Q: What does hybrid DFT (HSE06) give for V3Ti in Fm-3m?
A: The ΔHf is 0.1 eV per atom.

Q: What does PET-MAD-S 1.6+D3(BJ) (machine-learned potential) give for In2Cu2S3Te in C2 (+3.6% shear strain between [100] and [010]) (remark: without LO-TO splitting)?
A: The ω_max(Γ) is 313 cm-1.